Simulation summary

Mg_3 on TiN(111):F, with F in all sites of the next N layer (most stable isomer not lying flat on the surface) was studied in r²SCAN+rVV10 (remark: an idealized termination), where its d$_{min}$(Mg-Mg) in the cluster equals 2.90 angstrom, its nearest-neighbour distance to surface F equals 2.03 angstrom, its net spin magnetization of the cluster by Hirshfeld partitioning equals 0.0 Bohr magnetons and its binding energy of the cluster to the surface, relative to the free cluster in the same frozen geometry (positive if bound) equals 1.76 eV.
Within r²SCAN+rVV10, a cluster of 2 Mg atoms on the bare NiAl(110) surface (lowest in energy among the flat-lying isomers) is found to have a d$_{min}$(Mg-Mg) in the cluster of 3.54 angstrom, a nearest-neighbour distance to surface Ni of 2.54 angstrom, a net Bader charge of the cluster of 2.18 e, a net spin magnetization of the cluster by Hirshfeld partitioning of 0.4 Bohr magnetons and a binding energy of the cluster to the surface, relative to the free cluster in the same frozen geometry (positive if bound) of 3.90 eV.
a 5-atom Mg cluster on bare β-Si3N4(0001) (lowest heaped or upright form) was studied in r²SCAN+rVV10 (remark: an atom lies within the surface; the surface is metastable, as it has a lower form), where its d$_{min}$(Mg-Mg) in the cluster equals 3.20 angstrom, its nearest-neighbour distance to surface N equals 2.06 angstrom, its net Bader charge of the cluster equals 6.65 e, its net spin magnetization of the cluster by Hirshfeld partitioning equals 0.1 Bohr magnetons and its binding energy of the cluster to the surface, relative to the free cluster in the same frozen geometry (positive if bound) equals 13.89 eV.